SnSSe (P63mc)
functional: HSE06+D3(BJ)
volume: 23.1 Å³ per atom